formula, symmetry, method, result
Na2CrPa2Se6, P-1, HSE06, calculated minimum direct band gap 1.98 eV
LiAgPu2Se4, P2/m, r2SCAN, electron m* (∥ b) 6.2 mₑ; m_e* at 6° from the ab-plane normal 14 mₑ; conduction-band effective mass at 6° from the a axis 35 mₑ
Co2GaGe, P4/mmm, r2SCAN, site-projected magnetic moment of Co 0.83 Bohr magnetons
Ru2Si, Cm, r2SCAN, Re ε_r at 633 nm wavelength 0.58; imaginary part of the dielectric function at 633 nm 27
Ga3Sn4, C2/m, r2SCAN, average Ga Bader charge -0.08 e; average Sn Bader charge 0.06 e
C10H5BrO3, P-1, r2SCAN+rVV10, elastic stiffness C44 3.3 GPa; elastic stiffness C55 11.6 GPa; elastic stiffness C66 4.4 GPa; elastic stiffness C14 0.8 GPa; elastic stiffness C15 -0.6 GPa; elastic stiffness C16 -4.8 GPa
Nb3TeBr3Cl4, P3m1, r2SCAN+rVV10, calculated minimum direct band gap 0.93 eV; calculated band gap in the presence of spin-orbit coupling 0.92 eV
C12H22ClNO4, P21, r2SCAN+rVV10, electron density-of-states effective mass 15 mₑ; conduction-band effective DOS at 300 K 1.5e+21 per cm³; energy difference between the first and second conduction bands 0.00 eV; m_h 18 mₑ; hole DOS mass m_dh 11 mₑ; effective density of states at the valence band edge at 300 K 8.8e+20 per cm³
Nb6RhGa, Pm-3, r2SCAN, 4d-projected electron count per Nb site in the occupied bands 4.2; centre of gravity of the occupied Nb 4d states with respect to the Fermi energy -2.23 eV; 4d-projected electron count per Rh site in the occupied bands 8.1; centre of gravity of the occupied Rh 4d states with respect to the Fermi energy -3.42 eV; 4s-projected electron count per Ga site in the occupied bands 1.0; centre of gravity of the occupied Ga 4s states with respect to the Fermi energy -7.34 eV
VMn2Zn, P4/mmm, r2SCAN, total magnetic moment per atom 0.9 μ_B/atom
Sc3In2Al, P4/mmm, r2SCAN, E_f -0.5 eV/atom
TiAgB, R-3m, r2SCAN, absorptive part of the interband relative permittivity at 3 eV 12; absorptive part of the interband relative permittivity at 5 eV 7.6
Sr4HfZr3O12, P-1, r2SCAN, effective electron mass at 17° to the [111] direction 0.76 mₑ; effective electron mass at 14° to the [11−1] direction 0.79 mₑ; effective electron mass at 10° to the [1−10] direction 0.97 mₑ
Hf2TiRh5, Pbam, r2SCAN, absorptive part of the interband relative permittivity at 3 eV 19; absorptive part of the interband relative permittivity at 5 eV 15
LaMg2Au2Zn2, R-3m, r2SCAN, closest Au–Zn contact distance 2.61 Å; closest Mg–Au contact distance 2.80 Å; closest La–Zn contact distance 3.33 Å
SrBePF, P4/nmm, r2SCAN, closest Be–P contact distance 2.27 Å; closest Sr–F contact distance 2.44 Å
YNi3, R-3m, r2SCAN, reflectance at 450 nm 58 %; reflectance at 550 nm 62 %; reflectance at 633 nm 62 %; reflectance at 650 nm 63 %
Sc4HfAl5, P4/mmm, r2SCAN, absorptive part of the interband relative permittivity at 3 eV 13; absorptive part of the interband relative permittivity at 5 eV 9.5
Ti6ZnSb, Pm-3, r2SCAN, principal component of the electric field gradient at the titanium site 3.74 ×10²¹ V/m²; EFG asymmetry (Ti) 0.87; Ti NQCC (absolute value) 22.3 MHz; max. NQR freq. (Ti) 4.40 MHz; principal component of the electric field gradient at the zinc site -0.37 ×10²¹ V/m²; EFG asymmetry (Zn) 0.55
Rh2AuBi2, P4/mbm, r2SCAN, 6p-projected electron count per Bi site in the occupied bands 3.0; centre of gravity of the occupied Bi 6p states with respect to the Fermi energy -3.94 eV
LiPu2Cl6, P21/c, r2SCAN+rVV10, magnitude of the Pu spin magnetic moment with spin-orbit coupling 4.97 Bohr magnetons; total spin magnetization with SOC 10.71 μB per formula unit
Ba2Au2Al6Ge3, I4mm, r2SCAN, "colour parameter L* 76; CIELAB a* (+ red, − green) -3; b* value -2; chroma in the CIE L*a*b* colour space 4"
CaMgAu2Sb2, Pm, r2SCAN, average Ca Bader charge 1.41 e; average Mg Bader charge 1.64 e; average Au Bader charge -1.21 e; average Sb Bader charge -0.32 e
C14H40Si6, P-1, r2SCAN+rVV10, E_hull 52 meV atom⁻¹; atomisation energy per atom 4.04 eV/atom; density ρ 1.14 g/cm^3